Computed values

| Crystal | Symmetry | System | Functional | Remark | Result |
|---|---|---|---|---|---|
| gas-phase dissociative ionization e⁻ + AlMe(NiPr2) → AlMe⁺ + NiPr2 + 2 e⁻ | - | - | r2SCAN-D4//ωB97X-D3(BJ) | not checked against measurements | E_th (thermochemical, 0 K) 9.97 eV |
| loss of one H atom from a ligand of adsorbed Ir(acac)2 yielding Ir(CH3C(O)CC(CH3)O)(acac)* and H* on Ir(111) | - | acac: acetylacetonate | harmonic transition-state theory on rev-vdW-DF2 | this method missed its lab check on barriers | decadic logarithm of the forward rate coefficient in s⁻¹ at 200 °C 8.1; decadic logarithm of the forward rate coefficient in s⁻¹ at 300 °C 8.8; decadic logarithm of the forward rate coefficient in s⁻¹ at 400 °C 9.3; log10 of the site-normalized backward rate constant in s⁻¹ at unit coverages, 300 °C 1.0 |
| gaseous SbF2Br | - | name: bromodifluoroantimony | binary-encounter-Bethe (BEB) theory on Hartree-Fock orbitals with an ωB97M-V threshold | not checked against measurements | maximum total ionisation cross section by electron impact 8.83 Å²; electron impact energy at maximum σ_ion 80 eV |
| an extra Ru atom in borophosphosilicate glass with three B and two P to 14 Si | - | charge +2, mean over cells' lowest sites | DFT-r2SCAN | the glass is a bond-switching model | net atomic charge of Ru from Bader analysis 1.41 e; total spin moment of the cell 4 Bohr magnetons |
| Zn substituting for Ni at the Σ5 (310)[001] symmetric tilt grain boundary in CsCl-type NiAl | - | one solute atom per 0.78 nm² | DFT-r2SCAN | not checked against measurements | minimum segregation energy over all sites, relative to a substitutional site in bulk NiAl (negative if bound) -0.64 eV |
| an isolated pair of neutral Ge and Bi atoms | - | lowest electronic state found, spin-unrestricted | scalar-relativistic ωB97M-V | unlike r2SCAN's | 2M_S at R = 0.6 Å 1 |
| amorphous multicomponent oxide with In, Ga and Zn cations in a mole ratio of 2:1:1 | - | In atom (bonded to 6 O; 3.76 Å from the defect) at interstitial H (charge -1; as H on metal; nearest metals In at 1.7 Å, Zn at 2.3 Å, Ga at 3.0 Å, In at 3.4 Å and In at 3.4 Å) | HSE06 on r2SCAN geometries | such values missed their lab check, which had only other elements; a learned potential made the glass; usually not the lowest form at this charge | ¹¹⁵In quadrupole coupling C_Q (eQV_zz/h) -283 MHz |
| free-standing (101) slab of polar orthorhombic (Pca21) Hf0.5Zr0.5O2 with 8 cation layers | - | polar axis c, Hf and Zr in alternate planes, with 3 × (O replaced by NH) on each face per 37 Å² cell | HSE06 on r2SCAN+rVV10 geometries | this method missed its lab check; it may have no barrier to the lower form; sensitive to the arrangement of H; only metastable; the k-mesh can miss a band edge | bulk-referenced ionization potential of the positively polarized surface 5.72 eV; bulk-referenced IP on the negative side of the polarization 7.71 eV |
| a-SiCN:H (39 at.% H, Si36N22C28H54) | - | reaction Si-H + H2S → Si-SH + H2 of one molecule with one Si-H bond, at one 1.49 Å bond picked as typical, with the attacked Si bonded to H at 1.49, N at 1.73, N at 1.78 and C at 1.95 Å, and the leaving H to 1 Si | transition-state theory on r2SCAN+rVV10 | not checked against measurements; the glass is a bond-switching model; no tunnelling or back reaction | log10 of the frequency factor in s⁻¹ at 25 °C, zero-point term included 12.0; log₁₀ k (k in s⁻¹, from the reactant complex, 400 °C) -5.3; log10 of the reaction rate per bond in s⁻¹ at 400 °C, in equilibrium with the gas at 1 bar -8.5; log10 of the frequency factor in s⁻¹ at 400 °C, zero-point term included 11.5; log₁₀ k (k in s⁻¹, from the reactant complex, 900 °C) 1.8; log10 of the reaction rate per bond in s⁻¹ at 900 °C, in equilibrium with the gas at 1 bar -2.4 |
| reaction CH3CH2OH* + F* → CH3CH2O* + HF* on the Ru(0001) surface | - | - | harmonic transition-state theory on r2SCAN+rVV10//rev-vdW-DF2 | the same calculation in rev-vdW-DF2 missed its lab check on barriers | log10 of the site-normalized backward rate constant in s⁻¹ at unit coverages, 300 °C 11.5 |
| an intermediate of the gas-phase oxidative addition Co(CH2CHCH2)(CO)2 + H2 → CoH2(CH2CHCH2)(CO)2 | - | singlet, with both the old and the new bonds | ωB97X-D3(BJ) | - | H–H distance (breaking bond) 0.87 angstrom; Mayer bond order of the breaking H–H bond 0.62; Co–H separation for the bond created by the reaction 1.61 angstrom |
| cubic Y2O3 | Ia-3 | interstitial As | r2SCAN with HSE06 band edges | a lower state may be missing | ZPL (h⁺ capture at q = -1) 3.10 eV; relaxation energy for hole capture in charge state -1 1.49 eV; PL FWHM (300 K, hole capture, initial charge -1) 0.70 eV |
| wurtzite-structure AlN with 33.3% of its cation sites occupied by Gd | - | (0001) film at +2% biaxial strain, one quasi-random Al32Gd16N48 cell, uniform polarization reversal through the layered hexagonal structure | DFT (LDA) | the same calculation in r2SCAN+rVV10 missed its lab check; real films switch at far lower fields | homogeneous-switching coercive field from the path's steepest slope, forward 24.3 MV/cm; E_c (intrinsic, max. path slope, backward) 24.7 MV/cm |
| t-Hf0.5Zr0.5O2:Y (P42/nmc) with 6.25% Y on the cation sublattice and 1.56% charge-compensating V_O on the O sublattice | - | clamped to the polar phase's (001) plane at 0% biaxial strain, in its own lowest orientation, one quasi-random Hf15Zr15Y2O63 cell | DFT (LDA) | the same calculation in r2SCAN+rVV10 missed its lab check; the tetragonal cell is distorted, and is tetragonal only on average; linear only in small fields | ε_r^S (static, mean) 35.1; static ε^S_33 in the film frame, with the fourfold axis in the film plane 38.7; lowest principal clamped static permittivity ε^S 22.0; middle principal static relative permittivity at fixed strain 35.6; largest eigenvalue of the static dielectric tensor at fixed strain 47.8 |
| (001) surface of CuCl2 | - | reaction Cu* + 2 Cl* + NMe3(g) → Cu vacancy + CuCl2(NMe3)(g) at a top Cu atom (originally bonded to 4 Cl), 1.67 nm² cell | r2SCAN+rVV10 | not checked against measurements; a lower magnetic state may exist | ΔE_rxn per atom removed (overall reaction) 1.99 eV |
| elementary step CH3C* → CH2C* + H* on the N-terminated (10-11) surface of ε-phase TaN | - | - | harmonic transition-state theory on r2SCAN+rVV10//rev-vdW-DF2 | the same calculation in rev-vdW-DF2 missed its lab check on barriers; the barrier may be too low, as DFT didn't follow the whole path; the saddle is mainly another motion than the bond's breaking | decadic logarithm of the forward rate coefficient in s⁻¹ at 200 °C 4.1; decadic logarithm of the forward rate coefficient in s⁻¹ at 300 °C 5.6; decadic logarithm of the forward rate coefficient in s⁻¹ at 400 °C 6.6; log10 of the site-normalized backward rate constant in s⁻¹ at unit coverages, 300 °C 2.1 |
| Ir(CH2CHCH)(CO)3/IrAl(110) with mixed Al/Ir termination | - | - | r2SCAN+rVV10//rev-vdW-DF2 | the same calculation in rev-vdW-DF2 missed its lab check | formation energy taking Ir(s), CH4(g), H2O(g) and H2(g) as the reference states 7.61 eV |
| the reaction CH3CHNCH3* → CH3CNCH3* + H* on Sc/Si-terminated ScSi(010) (axes c < a < b) | - | - | rev-vdW-DF2 | the program warned about an electronic state | C–H distance in the transition state, breaking bond 1.76 angstrom; rigid-slab imaginary frequency at the first-order saddle point, given as a positive number 733 cm^-1; net Bader charge on the adsorbate in the activated complex -1.19 e; ΔZPE‡ (forward) -0.13 eV |
| EI fragmentation Sb(CF3)2 + e⁻ → [CF3]⁺ + Sb(CF3) + 2e⁻ (gas phase) | - | - | PBE0-D3(BJ)//ωB97X-D3(BJ) | not checked against measurements | E_th (thermochemical, 0 K) 11.16 eV |
| an O vacancy with 2 N in place of 2 O beside it near the interface of amorphous SiO2 on amorphous InGaZnO4 (model 2) | - | 3.2 Å into the amorphous InGaZnO4 from interface 1 | HISS | one site in one model; shallow levels aren't counted; a nearby site is lower; a lower state of another sort isn't counted; the defect moves or rebonds away from this site; includes a wider rearrangement of the stack | thermodynamically stable charge state with E_F at the valence band maximum of amorphous InGaZnO4 4 e; thermodynamically stable charge state for E_F at the a-InGaZnO4 CBM 0.00 e |
| bare MgO(100) | - | surface Mg atom (bonded to 5 O; 2.2 Å below the adsorbate-free surface's top heavy atom) beside intact adsorbed TiCl4, coverage 0.71 per nm² | HSE06 ΔSCF on r2SCAN+rVV10 geometries | its lab check passed, but had no case like this; its calibration, in a metal, may not carry over; a bond of the surface opens | Mg 2p3/2 binding energy (referenced to the vacuum level of the adsorbate-free surface, calibrated to one measured line) 53.64 eV |
| Al3Pt2 | P-3m1 | vacancy on the Pt sublattice | DFT-r2SCAN | - | relaxation volume in a 180-site supercell -3.8 Å³; shortest vacancy–Al distance 2.46 angstrom |
| non-crystalline InGaZnO4 formed by cooling at 270 kelvin per picosecond | - | Ga atom (bonded to 4 O at 1.83 to 1.90 Å), defect-free, quenched sample 1 | LAK on r2SCAN geometries | such values missed their lab check; a learned potential made the glass | ⁷¹Ga quadrupolar coupling constant C_Q 30.3 MHz |
| surface decomposition of SiClF3* to SiClF2* + F* on the Si termination of CoSi2(111) | - | - | r2SCAN+rVV10//rev-vdW-DF2 | the same calculation in rev-vdW-DF2 missed its lab check | transition-state energy relative to the adsorbed reactant 1.12 eV; E_TS − E(gas-phase reactant) 0.83 eV |
| amorphous multicomponent oxide with In, Ga and Zn cations in a mole ratio of 2:1:2 | - | O atom (bonded to 1 In, 1 Ga and 1 Zn; 3.47 Å from the defect) at an O vacancy (charge +2; the missing O was bonded to 2 In, 1 Ga and 1 Zn; nearest metals Zn at 2.0 Å, Ga at 2.4 Å, In at 2.4 Å, In at 2.4 Å and Zn at 3.2 Å) | HSE06 on r2SCAN geometries | such values missed their lab check; a learned potential made the glass; includes a lasting rearrangement of the glass | C_Q (e²qQ/h) of ¹⁷O 4.81 MHz |
| amorphous In-Ga-Zn oxide (In:Ga:Zn = 10:1:1) | - | O atom (bonded to 2 In and 1 Zn; 3.31 Å from the defect) at an O vacancy holding two H (charge +2; as one H on metal and a hydroxyl; the missing O was bonded to 3 In and 1 Zn; nearest metals In at 1.9 Å, In at 2.3 Å, Zn at 2.6 Å, In at 2.8 Å and In at 3.4 Å) | DFT-r2SCAN | such values missed their lab check; a learned potential made the glass | C_Q (e²qQ/h) of ¹⁷O 4.33 MHz; electric field gradient asymmetry parameter 0.56 |
| p(2×2) asymmetric-dimer structure of clean Si(100) | - | PH3 adsorbed, 1.18 nm² cell | optB88-vdW//r2SCAN+rVV10 | not checked against measurements | E_ads of the molecule (negative = bound) -1.15 eV |
| L12 ScIr3 | Pm-3m | (111) top surface, current along [10-1], single crystal with fully diffuse surfaces | r2SCAN + a Boltzmann size-effect model | not checked against measurements; its bulk resistivity comes from a calculation that missed its lab check | ρ(295 K) of a square wire, w = h = 5 nm 34.4 μΩ-cm; ρ(295 K) of a square wire, w = h = 10 nm 27.7 μΩ-cm; ρ(295 K) of a square wire, w = h = 20 nm 24.4 μΩ-cm |
| substitutional Ru at the Ta site 1.3 Å below the Al-terminated Al3Ta(110) surface | - | - | BEEF-vdW on rescaled rev-vdW-DF2 geometries | the same calculation in rev-vdW-DF2 missed its lab check on pure metals | ΔE_sub (Ru from Ru(s), Ta to Ta(s)) 0.01 eV; seg. energy (ref. like site at depth 4.0 Å, negative favors this site) 0.08 eV |
| hydroxylated hexagonal La2O3(0001) (rearranged, surface OH) with 5.0 HCl/nm² adsorbed | - | 1.20 nm² cell | r2SCAN+rVV10 | a rebuilt layer, which a real surface needn't reach; from a provisional projection | initial-state average ICOHP of the back bonds to O left unbroken, for surface La that gains 2 added Cl neighbours -2.80 eV; mean ICOHP per intact La–O back bond in the modified surface, surface La carrying 2 added Cl -3.13 eV |
| hydrogenated amorphous silicon carbide (a-SiC:H, 42 at.% H, Si40C44H60 cell) | - | reaction Si-Si + NH3 → Si-NH2 + H-Si of one molecule with one Si-Si bond, at one 2.39 Å bond picked for a low product, with the attacked Si bonded to 1 H, 2 C and 1 Si, and the leaving Si to 2 C and 2 Si at angles of 95°, 115° and 130° to the bond, at the transition state | r2SCAN+rVV10 | the glass is a bond-switching model; other bonds change too | ν_imag (rest of the glass frozen) 1372 cm^-1; distance between the attacked and leaving Si atoms 2.64 angstrom; distance of the molecule's nitrogen atom from the attacked silicon atom 1.87 angstrom; N(molecule)–H(transferred) distance 1.49 angstrom; distance between the leaving Si and the transferred H 1.96 angstrom |
| cyclo-C(CH2CH3)CH2CH2CH2CH adsorbed on Rh(111) | - | - | RPBE//rev-vdW-DF2 | the same calculation in rev-vdW-DF2 missed its lab check | adsorbate binding energy (negative = attractive) 0.39 eV; reaction energy of formation from gaseous CH4 and gaseous H2 7.18 eV |